Q: What does r2SCAN+rVV10 give for LaCuOS(001)/Au2O3(110)?
A: The closest atomic contact across the interface is 1.83 Å and the interfacial dipole is -1.62 eV.

Task: estimate the r2SCAN meta-GGA result for a crystalline MoZr/Al2O3 gate stack, with 4.5 interfacial O atoms per nm² (remark: a learned potential made the glass).
Answer: vacuum work function of the separated metal slab 3.963 eV and ideal work of separation with unrelaxed surfaces 2.789 J/m²

Task: estimate the r2SCAN+rVV10 result for Hf-terminated aluminium diboride-structured HfB2(0001) with a Sc(0001) overlayer.
Answer: work of separation W_sep 3.62 J/m², work of adhesion (capped at twice the metal surface energy) 3.00 J/m², θc 0 ° and interfacial distance 2.76 Å

Task: estimate the r2SCAN+rVV10 result for AgAuF4(112)/InSe(0001) [P63/mmc].
Answer: work of separation W_sep 0.32 J/m², closest atomic contact across the interface 2.81 Å and interfacial dipole 0.69 eV

Q: What does r2SCAN+rVV10 with HSE06 band edges give for the MgI2(01-11)/SrCaSn(001) interface?
A: The VBM of the film relative to the substrate is -3.52 eV and the CBM of the film relative to the substrate is 0.00 eV.

Q: What does r2SCAN+rVV10 with HSE06 band edges give for TbAs(100) on top of Y2SiO5(10-1) (remark: this method failed a lab check: a barrier's change between two metals on one substrate; 4f levels left out)?
A: The barrier height ΦBn is 2.35 eV and the barrier height ΦBp is 4.21 eV.

Task: estimate the r2SCAN with HSE06 band edges result for InGaP2(001) covered by Pt2Ge (remark: this method failed a lab check: a barrier's change between two contacts on one III–V crystal; this method failed a lab check: a barrier's change between two nitrides or other such compounds on Si or Ge).
Answer: barrier height ΦBn 1.09 eV and barrier height ΦBp 0.64 eV

Q: What does r2SCAN with HSE06 band edges give for a crystalline MgMo/Al2O3 gate stack, with 2 interfacial O atoms per nm² (remark: a learned potential made the glass; doubtful)?
A: The barrier height ΦBp is 4.744 eV.

Q: What does r2SCAN meta-GGA give for H-terminated diamond(111) covered by Ti2AlN?
A: The areal energy density of the interface is 0.57 J/m².

Q: What does r2SCAN with HSE06 band edges give for AlGaN2(0001) covered by Mo2C (remark: this method failed its lab check)?
A: The barrier height ΦBn is 2.37 eV and the barrier height ΦBp is 1.82 eV.

Task: estimate the HSE06+SOC result for In0.5625Al0.1875Ga0.25P/Al0.9375Ga0.0625As on GaAs(110).
Answer: CBM of the second layer relative to the first layer -0.103 eV, VBM of the first layer relative to the second layer -0.018 eV, calculated band gap of the first layer 2.085 eV and calculated band gap of the second layer 1.964 eV

Task: estimate the r2SCAN meta-GGA result for O-terminated diamond(111) covered by Li.
Answer: areal energy density of the interface -6.94 J/m²

Task: estimate the r2SCAN+rVV10 result for BeS(110)/Ba2BiSbO6(11-20).
Answer: work of separation W_sep 1.66 J/m², closest atomic contact across the interface 1.56 Å and interfacial dipole 2.03 eV

Q: What does r2SCAN+rVV10 with HSE06 band edges give for the InP(100)/InAs(100) interface, coincidence cell 4 (remark: this method missed its lab check)?
A: The CBM of the film relative to the substrate is 0.71 eV.
As measured, the interface of InP with InAs has a conduction band offset of 0.5 eV (InP's edge is the higher).

Task: estimate the r2SCAN+rVV10 result for VN(100)/PdSe2(001).
Answer: closest atomic contact across the interface 2.62 Å and interfacial dipole -0.94 eV

Q: What does HSE06+SOC give for the Al0.0625Ga0.9375As/GaAs0.875P0.125 heterojunction, pseudomorphic on GaAs(001)?
A: The CBM of the second layer relative to the first layer is 0.030 eV, the VBM of the first layer relative to the second layer is -0.003 eV, the calculated band gap of the first layer is 1.373 eV and the calculated band gap of the second layer is 1.401 eV.